Within r2SCAN+rVV10, SiMe2Cl2 adsorbed on bare Ge(100), with buckled dimers (p(2×2)) (coverage 0.78 per nm², intact) (remark: at best metastable, as a reacted form is lower in r2SCAN+rVV10) is found to have a shortest interfacial Cl-Ge bond, adsorbate Cl to substrate Ge of 2.81 Å and a largest change in Si-Cl bond length on adsorption of 0.047 Å.